Calculated properties

When the gas-phase ZrCl4 + Si2H6 ligand-exchange product complex before dissociation into ZrHCl3 and SiH3SiH2Cl (2S+1 = 1) is calculated with PBE0-D3(BJ)//ωB97X-D3(BJ) (remark: not checked against measurements), the enthalpy change from the free reactants at 298 K is 81.8 kJ/mol.

When the product complex of the gas-phase ligand exchange Nb((CH3)3CN)(N(CH3)2)3 + AlH3 → NbH((CH3)3CN)(N(CH3)2)2 + AlH2(N(CH3)2) (2S+1 = 1) is calculated with ωB97M-V//ωB97X-D3(BJ) (remark: not checked against measurements), the enthalpy change from the free reactants at 298 K is -197.3 kJ/mol.

When the reactant complex of the gas-phase abstraction Ni(EtCp)2 + H → Ni(cyclo[C(CH2CH2)CHCHCHCH])(EtCp) + H2 (doublet state) is calculated with ωB97M-V//ωB97X-D3(BJ) (remark: not checked against measurements), the enthalpy change from the free reactants at 298 K is -72.8 kJ/mol.

When the product complex of the gas-phase protolysis Ru(EtCp)(dmpd) + N2H4 → Ru(NH2NH)(dmpd) + EtCpH (singlet; EtCpH: 1-ethylcyclopentadiene, dmpd: 2,4-dimethylpentadienyl) is calculated with r2SCAN-D4//ωB97X-D3(BJ) (remark: not checked against measurements), the enthalpy change from the free reactants at 298 K is 55.1 kJ/mol.

When the complex formed between MoO2I2 and CH3 prior to the gas-phase abstraction yielding MoO2I and CH3I (doublet state) is calculated with ωB97M-V//ωB97X-D3(BJ) (remark: not checked against measurements), the enthalpy change from the free reactants at 298 K is -17.0 kJ/mol.

We ran r2SCAN-D4//ωB97X-D3(BJ) on the gas-phase In(CH3)3 + AlCl3 ligand-exchange product complex before dissociation into In(CH3)2Cl and Al(CH3)Cl2 (2S+1 = 1) (remark: not checked against measurements) and found that its enthalpy change from the free reactants at 298 K is -170.8 kJ/mol.

We ran r2SCAN-D4//ωB97X-D3(BJ) on the product complex of the gas-phase abstraction MoF5 + H → MoF4 + HF (triplet) (remark: not checked against measurements) and found that its enthalpy change from the free reactants at 298 K is -176.9 kJ/mol.

We ran PW6B95-D3(BJ)//ωB97X-D3(BJ) on the complex formed between BCl3 and SiH3 prior to the gas-phase abstraction yielding BCl2 and SiH3Cl (doublet state) (remark: not checked against measurements) and found that its enthalpy change from the free reactants at 298 K is -33.4 kJ/mol.